Computed values

perovskite CaTiO3 with 1 Sc for Ti and 1 Ta for Ti in 8 formula units, lowest arrangement found, stress-free, space group P1, pseudocubic axes a ≤ b ≤ c; LDA (remark: the same calculation in r2SCAN+rVV10 missed its lab check; functionals disagree on how polar it is; the cell is polar, so this may be a frozen ferroelectric's response); soft-mode fraction of the ionic dielectric tensor component ε_ion,cc: 0.13
anatase TiO2:Lu,H (1 Lu replacing Ti, 1 interstitial H, 8-formula-unit cell), lowest-energy configuration found, zero stress, space group Cm, ideal anatase axes with a ≤ b; LDA (remark: the same calculation in r2SCAN+rVV10 missed its lab check); soft-mode fraction of the ionic dielectric tensor component ε_ion,cc: 0.10